orthorhombic CuSiO$_3$ in Pmma, No. 51 by r²SCAN+D3(BJ) (remark: not the ground state; doubtful) => lowest optical phonon at the zone centre (negative if imaginary) 45.02 cm⁻¹
V3Zn in P4/mmm by AM05 => lowest optical phonon at the zone centre (negative if imaginary) 180.9 cm⁻¹